Calculated properties

| Compound | Symmetry | System | Method | Result | experiment |
|---|---|---|---|---|---|
| ordered BeSiP1.5Sb0.5 | C2, monoclinic | - | r2SCAN | average electron effective mass 0.29 m_e | - |
| ordered In0.5Ga0.5P | P3m1, trigonal | uniaxially strained by -1.5% along [1-100] | DSH | computed bandgap energy 1.52 eV | unstrained In0.5Ga0.5P (phase not stated): band gap = 1.8 eV |
| paratellurite (TeO2) | - | (110)-plane biaxial strain: -3% | r2SCAN | lattice parameter along the a axis 4.778 angstrom; unit cell dimension c 7.472 angstrom; crystallographic density Dx 6.217 g cm⁻³; mean NN distance 1.890 angstrom; minimum distance from O to its nearest neighbors 1.889 angstrom; first-shell O bond distance (max.) 2.129 angstrom | unstrained TeO2 (tetragonal, P41212): density = 5.99 g/cm³ (298 K, X-ray density); unstrained TeO2 (α (paratellurite), P41212): a = 4.812, c = 7.616 Å (Guinier X-ray powder diffraction) |
| Mg2AsPS6 | R3 | - | HSE06+D3(BJ) | minimum optical phonon frequency ω_min at the Γ point (imaginary modes negative) 97.06 cm^-1 | - |
| Zr6Sn2O | Fm-3m, cubic | - | HSE06 | D(E) averaged from about 0.2 eV below to about 0.2 eV above EF 0.893 states/eV per atom | - |
| WZnAl2 | I4/mmm, tetragonal | - | HSE06 | E_form -0.15 eV/atom | - |
| Mg6ZnO7 | I4/mmm, tetragonal | - | LDA | hole conductivity effective mass (directional harmonic mean) 0.821 m_e | - |
| NaRhF6 | R-3, rhombohedral | - | r2SCAN+D3(BJ) | volume per atom 13.6 Å^3/atom | - |